First-principles data

Calculations on rhombohedral Ge2SbTe4 (space group R-3m) with r²SCAN, from the Fermi surface yield a mean plasma frequency in r2SCAN of 3.57 eV.
With r²SCAN, from the Fermi surface, we obtain for rhombohedral SnTa2Se4 (space group R-3m) a mean plasma frequency in r2SCAN of 3.54 eV.
Calculations on Pd3Sb2Te2 (space group R-3m) with r²SCAN, from the Fermi surface yield a mean plasma frequency in r2SCAN of 3.84 eV.
Calculations on trigonal As5Te4 (space group P-3m1) with r²SCAN, from the Fermi surface yield a mean plasma frequency in r2SCAN of 6.18 eV.
Calculations on hexagonal LiHfS2 (space group P6_3/mmc) with r²SCAN, from the Fermi surface yield a mean plasma frequency in r2SCAN of 2.93 eV.
With r²SCAN, from the Fermi surface, we obtain for rhombohedral Sn2GeAs2 (space group R-3m) a mean plasma frequency in r2SCAN of 5.28 eV.